Simulation summary

[GGA-PBE] monoclinic BaSeS (space group Cc, monoclinic), (010) facet, 4.9 Å thick layer: mean distance to the nearest neighbour = 2.515 Å, distance between the film's outermost nuclei = 3.672 Å, shortest distance between two atoms = 2.260 Å
[GGA-PBE] trigonal TiNb2CN2 (space group P-3m1, trigonal), (10-10) facet, 8.1 Å thick layer: mean distance to the nearest neighbour = 2.043 Å, distance between the film's outermost nuclei = 6.698 Å, shortest distance between two atoms = 1.911 Å
[GGA-PBEsol] tetragonal Ti2Mo2CN (space group I-4m2, tetragonal), (100) facet, 8.4 Å thick layer: mean distance to the nearest neighbour = 2.010 Å, distance between the film's outermost nuclei = 6.715 Å, shortest distance between two atoms = 1.966 Å
[GGA-PBEsol] hexagonal Ca2Y2CAs2 (space group P-6m2, hexagonal), (11-20) facet, 8.3 Å thick layer: mean distance to the nearest neighbour = 2.562 Å, distance between the film's outermost nuclei = 6.617 Å, shortest distance between two atoms = 2.243 Å
[GGA-PBE] trigonal Ga2Al2N3P (space group P3m1, trigonal), (11-20) facet, 6.6 Å thick layer: mean distance to the nearest neighbour = 1.920 Å, distance between the film's outermost nuclei = 6.492 Å, shortest distance between two atoms = 1.799 Å
[r²SCAN] LuNi2B2C (space group I4/mmm), (100) surface, 6.9 Å film: mean distance to the nearest neighbour = 1.817 Å, distance between the film's outermost nuclei = 5.367 Å, shortest distance between two atoms = 1.451 Å
[GGA-PBEsol] monoclinic ordered CdS0.25Se0.25Te0.5 (space group Cm, monoclinic), (010) facet, 11.0 Å thick layer: mean distance to the nearest neighbour = 2.598 Å, distance between the film's outermost nuclei = 9.634 Å, shortest distance between two atoms = 2.456 Å
[GGA-PBE] PbSbO2Cl (space group Cmcm), (100) surface, 5.7 Å film: mean distance to the nearest neighbour = 2.260 Å, distance between the film's outermost nuclei = 6.881 Å, shortest distance between two atoms = 1.979 Å